Simulation summary

According to DFT-r2SCAN, Pa₂AlMnO₈ (No. 12) has a maximum sphere-projected spin moment of 3.20 μ_B.